Simulation summary

amorphous InGaZnO₄, O atom (neighbours Zn at 2.09 Å (which has 5 O), Ga at 2.11 Å (5 O), In at 2.14 Å (5 O), In at 2.18 Å (5 O)), defect-free, quenched sample 2, 1 eV broadening, energy scale calibrated to ZnO's measured peak by LAK with a full core hole on r2SCAN geometries (remark: such values missed their lab check; a learned potential made the glass) → E_peak (O K-edge XAS, peak 5 of 5) 544.1 eV
amorphous oxide with a metal composition of In:Ga:Zn = 5:1:3, O atom (neighbours Zn at 2.02 Å (which has 4 O), Zn at 2.04 Å (4 O), In at 2.18 Å (5 O), In at 2.21 Å (6 O)), defect-free, quenched sample 3, 1 eV broadening, energy scale calibrated to ZnO's measured peak by r2SCAN with a full core hole (remark: such values missed their lab check; a learned potential made the glass) → E_peak (O K-edge XAS, peak 5 of 5) 547.2 eV
amorphous In2O3, O atom (neighbours In at 2.08 Å (which has 5 O), In at 2.11 Å (5 O), In at 2.19 Å (6 O)), defect-free, quenched sample 2, 1 eV broadening, energy scale calibrated to ZnO's measured peak by r2SCAN with a full core hole (remark: such values missed their lab check; a learned potential made the glass) → E_peak (O K-edge XAS, peak 5 of 5) 547.0 eV